compound & symmetry & case & method & remark & result \\
\hline
substitutional N at the O site in amorphous Ga$_2$O$_3$ & - & in place of an O atom that had three Ga nearest neighbors at 1.83, 1.93 and 1.95 Å & DD-PBE0 & a learned potential made the glass; not checked against measurements, and a related check on crystals missed; a single hole may be bound too weakly; one site in one model & defect correlation energy U_eff -0.36 eV \\
disilicon dinitride oxide & Cmc2$_1$ & N vacancy defect (Vac$_{\mathrm{N}}$), charge +1, atom: O with 2 Si at 1.60 to 1.65 Å, 2.6 Å from the defect & r²SCAN ΔSCF & such values missed their lab check & ΔE$_B$(O 1s) relative to the perfect crystal 0.91 eV; O 1s BE shift due to initial-state effects, relative to the perfect lattice 1.15 eV; final-state term of the O 1s CLS (referenced to the defect-free bulk) -0.24 eV \\
amorphous SiO$_2$ with 1.4 free OH per nm² & - & ligand transfer O* + SO2Cl2 → O-SO2Cl* + Cl*, which hands Cl to a top Si atom (originally bonded to 4 O), in-plane supercell area: 1.45 nm2 & HSE06-D3(BJ)//r²SCAN+rVV10 & not checked against measurements; one patch of a glass that a learned potential made; the site is in a strained three-membered ring; the surface is metastable, as it has a lower form & activation energy from the adsorbed state 2.42 eV; transition-state energy vs. reactants at infinite separation 1.71 eV; reverse reaction barrier 3.38 eV; E$_a$,overall (largest rise from any state to a later one) 2.42 eV \\
pre-reaction complex of the gas-phase protolysis TiF$_4$ + HCOOH → Ti(HCOO)F$_3$ + HF & - & singlet state & r²SCAN-D4//ωB97X-D3(BJ) & not checked against measurements & enthalpy minus the summed enthalpies of the isolated reactants, all at 298 K -63.3 kJ/mol \\
a-HfO$_2$ with an OH site density of 6.7 sites/nm² & - & reaction O-[C3H9Si]* + Hf(MeCp)2Me(OMe) → O-Hf(MeCp)2(OMe)* + [C3H9Si]Me (Hf(MeCp)2Me(OMe) = methoxo(methyl)bis(methylcyclopentadienyl)hafnium) at a full inhibitor layer of (dimethylamino)trimethylsilane (bound by SiMe3(NMe2) + H* → SiC3H9* + C2H7N; 2.5 per nm²), 1.19 nm² periodic slab model & r²SCAN+rVV10 & a spectator ligand has slipped on or left its metal; an unconfirmed saddle; one patch of a glass that a learned potential made & Bader atomic charge of the O atom taking part in the reaction, at the transition state -1.48 e; Bader atomic charge of the Si atom taking part in the reaction, at the transition state 2.96 e; Bader atomic charge of the Hf atom taking part in the reaction, at the transition state 2.34 e; Bader atomic charge of the C atom taking part in the reaction, at the transition state -0.71 e \\
monoclinic zirconia & P2$_1$/c & H–La complex (H$_{\mathrm{i}}$–La$_{\mathrm{Zr}}$), charge -2, C1 symmetry, local vibrational mode: the 3rd highest of 3 & DFT (r2SCAN) & - & ¹⁶O → ¹⁸O isotope shift of the harmonic frequency for an O atom 2.32 Å from the defect H atom -3.2 cm^-1 \\
amorphous Al$_2$O$_3$ on an amorphous InGaZnO$_4$ substrate & - & model's 8 O atoms bonded to one Ga, one In and one Zn in the amorphous InGaZnO4 in a stack & PBEsol on HSE06 geometries & atoms' shifts narrowly missed their lab check; one small model of the interface & mean initial-state O 1s BE shift vs. the mean line inside the a-InGaZnO$_4$ -0.33 eV; lowest initial-state O 1s BE shift with respect to the average line position inside the a-InGaZnO$_4$ -0.89 eV; maximum initial-state O 1s core-level shift relative to the mean line inside the amorphous InGaZnO$_4$ -0.02 eV \\
the gas-phase dissociative electron attachment e⁻ + Ti(NMe2)(OH) → Ti(OH)⁻ + NMe2 & - & - & PBE0-D3(BJ)//ωB97X-D3(BJ) & not checked against measurements & reaction threshold energy from thermochemistry at 0 K 2.85 eV \\